{"formula": "rhombohedral Pb2ZrTiO6 (PZT 50/50)", "sg": "R3m", "case": "aluminum dopant on a lead site, on the 3a site with 9 O neighbours at a mean 2.77 Å", "xc": "HSE06", "remark": "a further charge may be stable; not checked against measurements", "q_max (stable charge states) [e]": 1, "lowest stable charge state [e]": 0.00}
{"formula": "SiH4 adsorbed on the α-cristobalite SiO2 (101) surface (4.9 single silanols nm⁻²)", "case": "coverage 0.61 per nm², intact", "xc": "ωB97M-V//r2SCAN+rVV10", "remark": "the same calculation in r2SCAN+rVV10 missed its lab check", "electronic adsorption energy ΔE_ads, exothermic negative [eV]": -0.24}
{"formula": "NH2/NH-terminated β-Si3N4(0001) (6.0 and 6.0 nm⁻², respectively)", "case": "reaction N-SiH2(NEt2)* + NH2 → N-SiH(NEt2)* + NH3 (hydrogen abstraction by a radical; following N-H* + SiH2(NEt2)2 → N-SiH2(NEt2)* + HNEt2; the grafted Si is bonded to one NH of the surface), 1.50 nm² cell", "xc": "HSE06-D3(BJ)//r2SCAN+rVV10 with a CCSD(T) cluster correction", "remark": "not checked against measurements", "energy of the separated products relative to the separated reactants [eV]": -0.75, "ΔE_rxn from separated reactants to products still adsorbed on the surface [eV]": -1.05, "gaseous product desorption energy [eV]": 0.29}
{"formula": "Si(100)-(2×1), with one Cl on each dimer atom", "case": "reaction Mo(CO)6 → Mo(CO)5* + CO, 1.18 nm² cell, gas at 10 Pa", "xc": "transition-state theory on HSE06-D3(BJ)//r2SCAN+rVV10", "remark": "r2SCAN+rVV10 missed its lab check on sticking probabilities", "base-10 logarithm of the per-site net rate in s⁻¹ at 150 °C, assuming no competing reactions": -13.1, "base-10 logarithm of the per-site net rate in s⁻¹ at 250 °C, assuming no competing reactions": -10.4, "base-10 logarithm of the per-site net rate in s⁻¹ at 350 °C, assuming no competing reactions": -8.6, "base-10 logarithm of the per-site net rate in s⁻¹ at 450 °C, assuming no competing reactions": -7.2}
{"formula": "InSb (indium antimonide)", "case": "tin dopant on an antimony site", "xc": "r2SCAN+rVV10", "Bader charge on Sn for defect charge state q = 0 [e]": -0.21, "Bader charge on Sn for defect charge state q = -1 [e]": -0.24}
{"formula": "lone iridium adatom at an A step on Ir(111) whose edge has zinc in every second site", "xc": "r2SCAN+rVV10", "remark": "the adatom is metastable, as it's lower once it enters or rearranges the surface; the added element's arrangement is assumed", "distance to the closest Ir atom at the foot of the step [Å]": 2.51, "Bader charge at the foot of the step [e]": -0.17, "absolute value of the Hirshfeld magnetic moment at the step's foot [Bohr magnetons]": 0.09}
{"formula": "gas-phase reaction Sn(OiPr)4 + H2O → Sn(OH)(OiPr)3 + iPrOH", "xc": "ωB97M(2)//PBE0-D3(BJ)", "remark": "not checked against measurements; the saddle lies below the separated products; the reactants first form a complex; the barrier from the reactants' complex may be much higher", "HTS − ΣH(separated reactants) at 298 K, one step [kJ/mol]": -7.0}
{"formula": "CH3 adsorbed at the bare (100) face of cubic TaN, distorted", "case": "coverage 0.65 per nm², intact", "xc": "RPBE", "remark": "the same calculation in r2SCAN+rVV10 missed its lab check; the thin slab distorts; the surface is metastable, as it has a lower form", "electronic adsorption energy ΔE_ads, exothermic negative [eV]": -2.14}
{"formula": "Br atom transfer from adsorbed SiBr3CH3 to the Si-terminated (112) surface of tetragonal WSi2, leaving SiBr2CH3*", "xc": "rev-vdW-DF2", "remark": "this method missed its lab check", "forward barrier Ea,fwd, referenced to the adsorbed reactant [eV]": 0.49, "apparent activation energy relative to the gas-phase reactant [eV]": -0.03}
{"formula": "single gas-phase pair of neutral Li and Pb atoms", "case": "lowest electronic state found, head-on collision, by centre-of-mass energy", "xc": "scalar-relativistic r2SCAN", "remark": "not checked against measurements; lacks spin-orbit coupling, which matters here", "turning-point distance for a collision energy of 1 eV [Å]": 1.808, "turning-point distance for a collision energy of 3 eV [Å]": 1.650, "turning-point distance for a collision energy of 10 eV [Å]": 1.374, "turning-point distance for a collision energy of 30 eV [Å]": 1.083, "turning-point distance for a collision energy of 100 eV [Å]": 0.800}
{"formula": "an isolated pair of neutral Ga and Sn atoms", "case": "lowest electronic state found, relative to the separate atoms", "xc": "scalar-relativistic LDA", "remark": "not checked against measurements", "interaction energy at a separation of 1.3 Å [eV]": 41.15, "interaction energy at a separation of 1.4 Å [eV]": 25.97, "interaction energy at a separation of 1.5 Å [eV]": 16.18, "interaction energy at a separation of 1.6 Å [eV]": 9.742, "interaction energy at a separation of 1.8 Å [eV]": 2.637, "interaction energy at a separation of 2 Å [eV]": -0.445}
{"formula": "an isolated pair of neutral Ni and Sn atoms", "case": "lowest electronic state found, relative to the separate atoms", "xc": "scalar-relativistic PBE0", "remark": "not checked against measurements", "interaction energy at a separation of 0.3 Å [eV]": 8724.9, "interaction energy at a separation of 0.35 Å [eV]": 5870.2, "interaction energy at a separation of 0.4 Å [eV]": 4092.5, "interaction energy at a separation of 0.45 Å [eV]": 2951.4, "interaction energy at a separation of 0.5 Å [eV]": 2114.4, "interaction energy at a separation of 0.6 Å [eV]": 1119.2}